NiW3B4 in Cm / AM05 / near-Fermi-level density of states (DOS, window half-width ≈ 0.2 eV): 0.376 states/eV per atom
Nb₃Pd in Pm3̄n, cubic / TM / near-Fermi-level density of states (DOS, window half-width ≈ 0.2 eV): 1.184 states/eV per atom
AlSnS₂ in I4/mcm, tetragonal / MACE-MPA-0 (machine-learned potential) / polycrystalline shear modulus in the Voigt-Reuss-Hill approximation: 16.86 GPa / E_Hill: 43.37 GPa / elastic constant C11: 68.59 GPa / elastic constant C12: 29.78 GPa / elastic constant C13: 3.19 GPa / elastic constant C33: 95.27 GPa
Ti2CdN in Cmcm / PET-OMat-S (machine-learned potential) / incompressibility: 120 GPa
CsKAuSb in Ama2 / GGA-PBEsol / elastic-constant Debye temperature T_D: 102.0 K
CdZnSi₂As₄ in I4̄, tetragonal, -1% biaxial strain in the (100) plane / GGA-PBEsol / frequency of the lowest Γ-point optical mode (negative values denote imaginary frequencies): 54.70 cm^-1
VAsP in C2/m / r²SCAN / mean bond length between the V site and its 9 nearest neighbours: 2.546 Å
BaMg2P2O8 in P-3 / r2SCAN+D4 (remark: doubtful) / directionally averaged hole effective mass (harmonic mean): 9.198 mₑ